Calculations on MgZr3P (Pm-3m) with PBEsol yield a wavenumber of the lowest-lying optical phonon at the Brillouin zone centre (negative if imaginary) of 57.60 1/cm.
Calculations on tetragonal AgPtMn (I4mm, #107) with HSE06 yield a wavenumber of the lowest-lying optical phonon at the Brillouin zone centre (negative if imaginary) of 116.7 1/cm.
Calculations on K3NaMo2O8 (P-3m1) with PBEsol yield a mean electronic dielectric constant ε_∞ of 2.772, a n_avg (long-wavelength limit, mean over directions) of 1.665 and a n_e − n_o of 0.032.
With HSE06, we obtain for tetragonal Ag2NaLiI4 (I-42m, #121) (remark: doubtful: it includes the strain energy of another functional's geometry) a mixing energy relative to LiAg3I4 and LiNa3I4 in the I-42m structure of 1.149 meV per atom.
Calculations on trigonal Ga2NiRh3 (P-3m1, #164) with vdW-DF2 yield a net magnetic moment μ of 0.23 Bohr magnetons per atom.
With HSEsol, we obtain for YRuAl (P-62m) an elastic tensor component C33 of 161.3 GPa, an elastic tensor component C44 of 55.80 GPa, a polycrystalline Poisson's ratio ν (Hill average) of 0.356, a longitudinal sound velocity v_l (polycrystalline) of 5.197 km/s, a transverse elastic wave velocity in the polycrystal of 2.459 km/s and an elastic Debye temperature θ_D of 312.8 K.
With HSE06, we obtain for LaNb2Al4 (I4/mmm) a wavenumber of the lowest-lying optical phonon at the Brillouin zone centre (negative if imaginary) of 121.9 1/cm.
With PBEsol, we obtain for Ca4Sn2SeS7 (Pm) (remark: doubtful) a mean electronic dielectric constant ε_∞ of 7.467 and a n_avg (long-wavelength limit, mean over directions) of 2.733.